binary-encounter-Bethe (BEB) theory on Hartree-Fock orbitals with an ωB97M-V threshold predicts that gaseous GaCl(AsH3) (name: (arsine)chlorogallium) (remark: not checked against measurements) has a total electron-impact ionization cross section at 10 eV of 0.168 Å², a total electron-impact ionization cross section at 12 eV of 0.784 Å², a total electron-impact ionization cross section at 15 eV of 2.57 Å², a total electron-impact ionization cross section at 20 eV of 5.66 Å², a total electron-impact ionization cross section at 30 eV of 9.20 Å² and a total electron-impact ionization cross section at 50 eV of 11.6 Å². binary-encounter-Bethe (BEB) theory on Hartree-Fock orbitals with an ωB97M-V threshold predicts that gaseous OsOCl (name: chlorooxoosmium) (remark: not checked against measurements; Hartree-Fock's electronic state may differ from DFT's) has a total electron-impact ionization cross section at 10 eV of 0.0367 Å², a total electron-impact ionization cross section at 12 eV of 0.274 Å², a total electron-impact ionization cross section at 15 eV of 1.12 Å², a total electron-impact ionization cross section at 20 eV of 3.09 Å², a total electron-impact ionization cross section at 30 eV of 5.91 Å² and a total electron-impact ionization cross section at 50 eV of 8.28 Å². binary-encounter-Bethe (BEB) theory on Hartree-Fock orbitals with an ωB97M-V threshold gives gaseous AsMe3 (name: trimethylarsine) (remark: not checked against measurements) a total electron-impact ionization cross section at 10 eV of 0.363 Å², a total electron-impact ionization cross section at 12 eV of 0.930 Å², a total electron-impact ionization cross section at 15 eV of 2.18 Å², a total electron-impact ionization cross section at 20 eV of 5.18 Å², a total electron-impact ionization cross section at 30 eV of 9.35 Å² and a total electron-impact ionization cross section at 50 eV of 12.5 Å². binary-encounter-Bethe (BEB) theory on Hartree-Fock orbitals with an ωB97M-V threshold predicts that gaseous GeBr2I (name: dibromoiodogermyl radical) (remark: not checked against measurements) has a total electron-impact ionization cross section at 10 eV of 0.154 Å², a total electron-impact ionization cross section at 12 eV of 0.932 Å², a total electron-impact ionization cross section at 15 eV of 3.75 Å², a total electron-impact ionization cross section at 20 eV of 7.99 Å², a total electron-impact ionization cross section at 30 eV of 12.8 Å² and a total electron-impact ionization cross section at 50 eV of 15.8 Å². binary-encounter-Bethe (BEB) theory on Hartree-Fock orbitals with an ωB97M-V threshold gives gaseous Htfac (name: trifluoroacetylacetone (enol)) (remark: not checked against measurements) a total electron-impact ionization cross section at 10 eV of 0.00632 Å², a total electron-impact ionization cross section at 12 eV of 0.244 Å², a total electron-impact ionization cross section at 15 eV of 0.757 Å², a total electron-impact ionization cross section at 20 eV of 2.49 Å², a total electron-impact ionization cross section at 30 eV of 6.81 Å² and a total electron-impact ionization cross section at 50 eV of 11.7 Å². binary-encounter-Bethe (BEB) theory on Hartree-Fock orbitals with an ωB97M-V threshold gives gaseous Re(OH)2 (name: dihydroxorhenium) (remark: not checked against measurements; its ionization threshold is unsure; Hartree-Fock's electronic state may differ from DFT's; a ground state's spin is unsure) a total electron-impact ionization cross section at 10 eV of 0.189 Å², a total electron-impact ionization cross section at 12 eV of 0.588 Å², a total electron-impact ionization cross section at 15 eV of 1.46 Å², a total electron-impact ionization cross section at 20 eV of 3.22 Å², a total electron-impact ionization cross section at 30 eV of 5.79 Å² and a total electron-impact ionization cross section at 50 eV of 7.92 Å². binary-encounter-Bethe (BEB) theory on Hartree-Fock orbitals with an ωB97M-V threshold predicts that gaseous BMe2I (name: iododimethylborane) (remark: not checked against measurements) has a total electron-impact ionization cross section at 10 eV of 0.172 Å², a total electron-impact ionization cross section at 12 eV of 1.08 Å², a total electron-impact ionization cross section at 15 eV of 2.69 Å², a total electron-impact ionization cross section at 20 eV of 5.78 Å², a total electron-impact ionization cross section at 30 eV of 9.77 Å² and a total electron-impact ionization cross section at 50 eV of 12.6 Å². binary-encounter-Bethe (BEB) theory on Hartree-Fock orbitals with an ωB97M-V threshold predicts that gaseous RuI2(CO)4 (name: tetracarbonyldiiodoruthenium) (remark: not checked against measurements; Hartree-Fock's electronic state may differ from DFT's) has a total electron-impact ionization cross section at 10 eV of 0.759 Å², a total electron-impact ionization cross section at 12 eV of 2.81 Å², a total electron-impact ionization cross section at 15 eV of 6.01 Å², a total electron-impact ionization cross section at 20 eV of 10.3 Å², a total electron-impact ionization cross section at 30 eV of 17.3 Å² and a total electron-impact ionization cross section at 50 eV of 22.8 Å². binary-encounter-Bethe (BEB) theory on Hartree-Fock orbitals with an ωB97M-V threshold predicts that gaseous MoF2Cl2 (name: dichlorodifluoromolybdenum) (remark: not checked against measurements; Hartree-Fock's electronic state may differ from DFT's) has a total electron-impact ionization cross section at 10 eV of 0.0534 Å², a total electron-impact ionization cross section at 12 eV of 0.291 Å², a total electron-impact ionization cross section at 15 eV of 0.925 Å², a total electron-impact ionization cross section at 20 eV of 3.11 Å², a total electron-impact ionization cross section at 30 eV of 6.78 Å² and a total electron-impact ionization cross section at 50 eV of 10.1 Å². binary-encounter-Bethe (BEB) theory on Hartree-Fock orbitals with an ωB97M-V threshold predicts that gaseous Ni(CO)3(PF3) (name: tricarbonyl(trifluorophosphine)nickel) (remark: not checked against measurements; its ionization threshold is unsure; Hartree-Fock's electronic state may differ from DFT's) has a total electron-impact ionization cross section at 10 eV of 0.156 Å², a total electron-impact ionization cross section at 12 eV of 0.438 Å², a total electron-impact ionization cross section at 15 eV of 0.936 Å², a total electron-impact ionization cross section at 20 eV of 2.30 Å², a total electron-impact ionization cross section at 30 eV of 6.75 Å² and a total electron-impact ionization cross section at 50 eV of 11.9 Å². binary-encounter-Bethe (BEB) theory on Hartree-Fock orbitals with an ωB97M-V threshold gives gaseous SbH2(tBu) (name: (tert-butyl)dihydridoantimony) (remark: not checked against measurements) a total electron-impact ionization cross section at 10 eV of 0.367 Å², a total electron-impact ionization cross section at 12 eV of 1.07 Å², a total electron-impact ionization cross section at 15 eV of 2.80 Å², a total electron-impact ionization cross section at 20 eV of 6.48 Å², a total electron-impact ionization cross section at 30 eV of 11.7 Å² and a total electron-impact ionization cross section at 50 eV of 15.5 Å². binary-encounter-Bethe (BEB) theory on Hartree-Fock orbitals with an ωB97M-V threshold predicts that gaseous H2CS (name: thioformaldehyde) (remark: not checked against measurements) has a total electron-impact ionization cross section at 10 eV of 0.141 Å², a total electron-impact ionization cross section at 12 eV of 0.618 Å², a total electron-impact ionization cross section at 15 eV of 1.52 Å², a total electron-impact ionization cross section at 20 eV of 2.96 Å², a total electron-impact ionization cross section at 30 eV of 4.86 Å² and a total electron-impact ionization cross section at 50 eV of 6.24 Å². binary-encounter-Bethe (BEB) theory on Hartree-Fock orbitals with an ωB97M-V threshold gives gaseous Rh(hfac)(C2H4) (name: (ethylene)(hexafluoroacetylacetonato)rhodium) (remark: not checked against measurements; Hartree-Fock's electronic state may differ from DFT's) a total electron-impact ionization cross section at 10 eV of 0.539 Å², a total electron-impact ionization cross section at 12 eV of 1.27 Å², a total electron-impact ionization cross section at 15 eV of 2.89 Å², a total electron-impact ionization cross section at 20 eV of 6.32 Å², a total electron-impact ionization cross section at 30 eV of 13.8 Å² and a total electron-impact ionization cross section at 50 eV of 21.8 Å². binary-encounter-Bethe (BEB) theory on Hartree-Fock orbitals with an ωB97M-V threshold gives gaseous SnH(OH)2 (name: hydridodihydroxotin) (remark: not checked against measurements) a total electron-impact ionization cross section at 10 eV of 0.158 Å², a total electron-impact ionization cross section at 12 eV of 0.387 Å², a total electron-impact ionization cross section at 15 eV of 1.03 Å², a total electron-impact ionization cross section at 20 eV of 2.60 Å², a total electron-impact ionization cross section at 30 eV of 4.96 Å² and a total electron-impact ionization cross section at 50 eV of 6.91 Å². binary-encounter-Bethe (BEB) theory on Hartree-Fock orbitals with an ωB97M-V threshold gives gaseous Ga(OAc)2 (name: bis(acetato)gallium) (remark: not checked against measurements) a total electron-impact ionization cross section at 10 eV of 0.204 Å², a total electron-impact ionization cross section at 12 eV of 0.406 Å², a total electron-impact ionization cross section at 15 eV of 1.12 Å², a total electron-impact ionization cross section at 20 eV of 3.76 Å², a total electron-impact ionization cross section at 30 eV of 8.77 Å² and a total electron-impact ionization cross section at 50 eV of 13.8 Å². binary-encounter-Bethe (BEB) theory on Hartree-Fock orbitals with an ωB97M-V threshold predicts that gaseous CFBr2I (name: dibromofluoroiodomethane) (remark: not checked against measurements) has a total electron-impact ionization cross section at 10 eV of 0.0355 Å², a total electron-impact ionization cross section at 12 eV of 0.741 Å², a total electron-impact ionization cross section at 15 eV of 2.98 Å², a total electron-impact ionization cross section at 20 eV of 6.47 Å², a total electron-impact ionization cross section at 30 eV of 10.9 Å² and a total electron-impact ionization cross section at 50 eV of 14.2 Å². binary-encounter-Bethe (BEB) theory on Hartree-Fock orbitals with an ωB97M-V threshold predicts that gaseous OsS2 (name: osmium disulfide) (remark: not checked against measurements; its ionization threshold is unsure; Hartree-Fock's electronic state may differ from DFT's) has a total electron-impact ionization cross section at 10 eV of 0.247 Å², a total electron-impact ionization cross section at 12 eV of 1.10 Å², a total electron-impact ionization cross section at 15 eV of 2.88 Å², a total electron-impact ionization cross section at 20 eV of 5.87 Å², a total electron-impact ionization cross section at 30 eV of 9.42 Å² and a total electron-impact ionization cross section at 50 eV of 11.9 Å². binary-encounter-Bethe (BEB) theory on Hartree-Fock orbitals with an ωB97M-V threshold gives gaseous PBr3 (name: phosphorus tribromide) (remark: not checked against measurements) a total electron-impact ionization cross section at 10 eV of 0.0246 Å², a total electron-impact ionization cross section at 12 eV of 0.595 Å², a total electron-impact ionization cross section at 15 eV of 2.74 Å², a total electron-impact ionization cross section at 20 eV of 6.63 Å², a total electron-impact ionization cross section at 30 eV of 11.2 Å² and a total electron-impact ionization cross section at 50 eV of 14.4 Å². binary-encounter-Bethe (BEB) theory on Hartree-Fock orbitals with an ωB97M-V threshold gives gaseous InMe3(thf) (name: trimethyl(tetrahydrofuran)indium) (remark: not checked against measurements) a total electron-impact ionization cross section at 10 eV of 0.625 Å², a total electron-impact ionization cross section at 12 eV of 1.41 Å², a total electron-impact ionization cross section at 15 eV of 3.40 Å², a total electron-impact ionization cross section at 20 eV of 8.53 Å², a total electron-impact ionization cross section at 30 eV of 16.2 Å² and a total electron-impact ionization cross section at 50 eV of 23.0 Å². binary-encounter-Bethe (BEB) theory on Hartree-Fock orbitals with an ωB97M-V threshold predicts that gaseous hmds (name: bis(trimethylsilyl)aminyl radical) (remark: not checked against measurements) has a total electron-impact ionization cross section at 10 eV of 0.114 Å², a total electron-impact ionization cross section at 12 eV of 0.458 Å², a total electron-impact ionization cross section at 15 eV of 2.22 Å², a total electron-impact ionization cross section at 20 eV of 8.14 Å², a total electron-impact ionization cross section at 30 eV of 16.6 Å² and a total electron-impact ionization cross section at 50 eV of 23.5 Å². binary-encounter-Bethe (BEB) theory on Hartree-Fock orbitals with an ωB97M-V threshold predicts that gaseous RhO(OH) (name: hydroxooxorhodium) (remark: not checked against measurements; Hartree-Fock's electronic state may differ from DFT's) has a total electron-impact ionization cross section at 10 eV of 0.0208 Å², a total electron-impact ionization cross section at 12 eV of 0.135 Å², a total electron-impact ionization cross section at 15 eV of 0.752 Å², a total electron-impact ionization cross section at 20 eV of 2.24 Å², a total electron-impact ionization cross section at 30 eV of 4.61 Å² and a total electron-impact ionization cross section at 50 eV of 6.83 Å². binary-encounter-Bethe (BEB) theory on Hartree-Fock orbitals with an ωB97M-V threshold predicts that gaseous Te(SH) (name: (sulfanyl)tellurium) (remark: not checked against measurements) has a total electron-impact ionization cross section at 10 eV of 0.470 Å², a total electron-impact ionization cross section at 12 eV of 1.38 Å², a total electron-impact ionization cross section at 15 eV of 3.09 Å², a total electron-impact ionization cross section at 20 eV of 5.40 Å², a total electron-impact ionization cross section at 30 eV of 7.99 Å² and a total electron-impact ionization cross section at 50 eV of 9.38 Å². binary-encounter-Bethe (BEB) theory on Hartree-Fock orbitals with an ωB97M-V threshold predicts that gaseous BFI (name: fluoroiodoboron) (remark: not checked against measurements) has a total electron-impact ionization cross section at 10 eV of 0.157 Å², a total electron-impact ionization cross section at 12 eV of 0.746 Å², a total electron-impact ionization cross section at 15 eV of 1.98 Å², a total electron-impact ionization cross section at 20 eV of 3.69 Å², a total electron-impact ionization cross section at 30 eV of 5.91 Å² and a total electron-impact ionization cross section at 50 eV of 7.44 Å². binary-encounter-Bethe (BEB) theory on Hartree-Fock orbitals with an ωB97M-V threshold gives gaseous SbBr (name: antimony monobromide) (remark: not checked against measurements) a total electron-impact ionization cross section at 10 eV of 0.585 Å², a total electron-impact ionization cross section at 12 eV of 1.34 Å², a total electron-impact ionization cross section at 15 eV of 3.18 Å², a total electron-impact ionization cross section at 20 eV of 5.51 Å², a total electron-impact ionization cross section at 30 eV of 8.01 Å² and a total electron-impact ionization cross section at 50 eV of 9.26 Å². binary-encounter-Bethe (BEB) theory on Hartree-Fock orbitals with an ωB97M-V threshold predicts that gaseous ZnI2 (name: zinc diiodide) (remark: not checked against measurements) has a total electron-impact ionization cross section at 10 eV of 0.0989 Å², a total electron-impact ionization cross section at 12 eV of 1.47 Å², a total electron-impact ionization cross section at 15 eV of 4.15 Å², a total electron-impact ionization cross section at 20 eV of 7.50 Å², a total electron-impact ionization cross section at 30 eV of 11.0 Å² and a total electron-impact ionization cross section at 50 eV of 12.9 Å². binary-encounter-Bethe (BEB) theory on Hartree-Fock orbitals with an ωB97M-V threshold gives gaseous SCl (name: sulfur monochloride) (remark: not checked against measurements) a total electron-impact ionization cross section at 10 eV of 0.0254 Å², a total electron-impact ionization cross section at 12 eV of 0.338 Å², a total electron-impact ionization cross section at 15 eV of 1.03 Å², a total electron-impact ionization cross section at 20 eV of 2.66 Å², a total electron-impact ionization cross section at 30 eV of 4.75 Å² and a total electron-impact ionization cross section at 50 eV of 6.33 Å². binary-encounter-Bethe (BEB) theory on Hartree-Fock orbitals with an ωB97M-V threshold gives gaseous MoCl2Br3 (name: tribromodichloromolybdenum) (remark: not checked against measurements; its ionization threshold is unsure; Hartree-Fock's electronic state may differ from DFT's) a total electron-impact ionization cross section at 10 eV of 0.0651 Å², a total electron-impact ionization cross section at 12 eV of 0.534 Å², a total electron-impact ionization cross section at 15 eV of 3.06 Å², a total electron-impact ionization cross section at 20 eV of 8.43 Å², a total electron-impact ionization cross section at 30 eV of 15.1 Å² and a total electron-impact ionization cross section at 50 eV of 20.2 Å². binary-encounter-Bethe (BEB) theory on Hartree-Fock orbitals with an ωB97M-V threshold gives gaseous RhF(CO)2 (name: dicarbonylfluororhodium) (remark: not checked against measurements; Hartree-Fock's electronic state may differ from DFT's) a total electron-impact ionization cross section at 10 eV of 0.0339 Å², a total electron-impact ionization cross section at 12 eV of 0.230 Å², a total electron-impact ionization cross section at 15 eV of 0.865 Å², a total electron-impact ionization cross section at 20 eV of 2.40 Å², a total electron-impact ionization cross section at 30 eV of 5.68 Å² and a total electron-impact ionization cross section at 50 eV of 8.98 Å². binary-encounter-Bethe (BEB) theory on Hartree-Fock orbitals with an ωB97M-V threshold gives gaseous HNEtMe (name: ethylmethylamine) (remark: not checked against measurements) a total electron-impact ionization cross section at 10 eV of 0.180 Å², a total electron-impact ionization cross section at 12 eV of 0.483 Å², a total electron-impact ionization cross section at 15 eV of 1.22 Å², a total electron-impact ionization cross section at 20 eV of 3.46 Å², a total electron-impact ionization cross section at 30 eV of 6.99 Å² and a total electron-impact ionization cross section at 50 eV of 10.1 Å². binary-encounter-Bethe (BEB) theory on Hartree-Fock orbitals with an ωB97M-V threshold predicts that gaseous MoF2(OH) (name: difluoro(hydroxo)molybdenum) (remark: not checked against measurements; Hartree-Fock's electronic state may differ from DFT's) has a total electron-impact ionization cross section at 10 eV of 0.0383 Å², a total electron-impact ionization cross section at 12 eV of 0.166 Å², a total electron-impact ionization cross section at 15 eV of 0.519 Å², a total electron-impact ionization cross section at 20 eV of 1.65 Å², a total electron-impact ionization cross section at 30 eV of 4.01 Å² and a total electron-impact ionization cross section at 50 eV of 6.33 Å². binary-encounter-Bethe (BEB) theory on Hartree-Fock orbitals with an ωB97M-V threshold gives gaseous MgCp(NCO) (name: (cyclopentadienyl)(isocyanato)magnesium) (remark: not checked against measurements) a total electron-impact ionization cross section at 10 eV of 0.221 Å², a total electron-impact ionization cross section at 12 eV of 1.08 Å², a total electron-impact ionization cross section at 15 eV of 2.50 Å², a total electron-impact ionization cross section at 20 eV of 5.69 Å², a total electron-impact ionization cross section at 30 eV of 10.9 Å² and a total electron-impact ionization cross section at 50 eV of 15.4 Å². binary-encounter-Bethe (BEB) theory on Hartree-Fock orbitals with an ωB97M-V threshold predicts that gaseous AlH2(SiH3) (name: dihydrido(silyl)aluminium) (remark: not checked against measurements) has a total electron-impact ionization cross section at 10 eV of 0.0350 Å², a total electron-impact ionization cross section at 12 eV of 0.511 Å², a total electron-impact ionization cross section at 15 eV of 1.89 Å², a total electron-impact ionization cross section at 20 eV of 4.34 Å², a total electron-impact ionization cross section at 30 eV of 7.25 Å² and a total electron-impact ionization cross section at 50 eV of 8.75 Å².